alpha-quartz silicon(IV) oxide (P3221), (B(Si)–Na(i)) defect complex, charge 0 by r2SCAN => Bader charge of one O atom 3.3 Å from the defect center -1.64 e, Bader charge of one Si atom 3.3 Å from the defect center 3.26 e, Bader charge of one O atom 3.5 Å from the defect center -1.64 e, mean Bader charge on 2 Si atoms at 3.8 Å from the defect centre 3.25 e, Bader charge of one Si atom 4.1 Å from the defect center 3.25 e